DFT-r2SCAN predicts that V6Cr5Al [Immm] has a volume of 13 Å3/atom.
r²SCAN, from the optical spectrum predicts that Pr2Th3 [R-3m] has a ħω_p (Drude) of 4.61 eV.